Simulation summary

formula; symmetry; system; theory; density of states N(E) averaged over approximately EF ± 0.4 eV [states/eV per atom]
BiCaPd6; P4/mmm; -; PBEsol; 0.553
PdSi2Ti2; P4/mbm; neutral V_{Pd} center, 30 atoms/cell; LDA; 0.680
Al7GaLa2; P4mm; -; HSE06; 0.394
In2Pt5; Cccm; neutral O_{i} center, 28 atoms/cell; MS-B86bl; 0.529